Simulation summary

compound, case, functional, remark, result
"OH(ads) on CoAl(110), mixed Al–Co termination", 0.91 nm² surface supercell, r2SCAN+rVV10//rev-vdW-DF2, not checked against measurements; the surface itself rearranges; the energy of spin polarization is rev-vdW-DF2's; the slab's lower magnetic state isn't used, "average formation energy per adsorbed species at 17.6 per square nanometre, relative to H2O and H2 in the gas phase -0.80 eV"
CH3C* on Mo(111), 1.2 nm² surface supercell, RPBE//rev-vdW-DF2, -, "average formation energy per adsorbed species at 8.3 per square nanometre, relative to CH4 and H2 in the gas phase 2.32 eV"
CN* on W(110), 1.14 nm² surface supercell, optB88-vdW//rev-vdW-DF2, -, "mean formation energy per adsorbate at 0.9 per nm², referenced to CH4(g), NH3(g) and H2(g) 0.31 eV; mean formation energy per adsorbate at 1.8 per nm², referenced to CH4(g), NH3(g) and H2(g) 0.24 eV; mean formation energy per adsorbate at 2.6 per nm², referenced to CH4(g), NH3(g) and H2(g) 0.29 eV; mean formation energy per adsorbate at 3.5 per nm², referenced to CH4(g), NH3(g) and H2(g) 0.30 eV; mean formation energy per adsorbate at 4.4 per nm², referenced to CH4(g), NH3(g) and H2(g) 0.44 eV; mean formation energy per adsorbate at 5.3 per nm², referenced to CH4(g), NH3(g) and H2(g) 0.54 eV"
layer of Ni adatoms on the Ni/Si-terminated (111) surface of NiSi, 1.16 nm² surface supercell, optB88-vdW//rev-vdW-DF2, "not checked against measurements; the surface itself rearranges; lies above a mixture of thinner and denser layers in rev-vdW-DF2; may be far too high, as forms that rebuild the surface were set aside", "average formation energy per adsorbate with respect to solid Ni, 13.0 adsorbates/nm² -0.04 eV"
layer of OH adsorbed on the silicon-terminated (021) face of C49-TiSi2 (indexed with a < c < b), 1.36 nm² surface supercell, r2SCAN+rVV10//rev-vdW-DF2, not checked against measurements; the surface itself rearranges, "average formation energy per adsorbed species at 9.6 per square nanometre, relative to H2O and H2 in the gas phase -1.25 eV; average formation energy per adsorbed species at 11.1 per square nanometre, relative to H2O and H2 in the gas phase -1.23 eV; average formation energy per adsorbed species at 17.7 per square nanometre, relative to H2O and H2 in the gas phase -1.17 eV"
adlayer of Cp on Ni-terminated δ-Ni2Si(100) (axes b < a < c), 1.57 nm² surface supercell, r2SCAN+rVV10//rev-vdW-DF2, not checked against measurements, "average formation energy per adsorbed species at 0.6 per square nanometre, relative to CH4 and H2 in the gas phase 5.11 eV; average formation energy per adsorbed species at 1.3 per square nanometre, relative to CH4 and H2 in the gas phase 5.07 eV; average formation energy per adsorbed species at 1.9 per square nanometre, relative to CH4 and H2 in the gas phase 5.09 eV; average formation energy per adsorbed species at 2.5 per square nanometre, relative to CH4 and H2 in the gas phase 5.34 eV; average formation energy per adsorbed species at 3.2 per square nanometre, relative to CH4 and H2 in the gas phase 5.59 eV; average formation energy per adsorbed species at 3.8 per square nanometre, relative to CH4 and H2 in the gas phase 5.89 eV"
CH3O* on Ru(10-15), 1.35 nm² surface supercell, RPBE//rev-vdW-DF2, "at best metastable in rev-vdW-DF2; a forced packing, past saturation", "mean formation energy per adsorbate at 12.6 per nm², referenced to CH4(g), H2O(g) and H2(g) 2.40 eV"
an adlayer of atomic Br on Al-terminated Al3Ta(110), 1.4 nm² cell, optB88-vdW//rev-vdW-DF2, "not checked against measurements; the surface itself rearranges; may be far too high, as forms that rebuild the surface were set aside", "E_form per adsorbate (mean, 7.9 nm⁻², Br2(g) reference) -1.97 eV; E_form per adsorbate (mean, 8.6 nm⁻², Br2(g) reference) -1.88 eV; E_form per adsorbate (mean, 10.0 nm⁻², Br2(g) reference) -1.70 eV"